Simulation summary

When GeSiO4 (space group I-4) (-1% uniaxial strain along [100]) is calculated with PBE, the E_strained − E_unstrained is 0.444 meV atom⁻¹ and the σ_uniaxial (tensile > 0) is -0.545 GPa.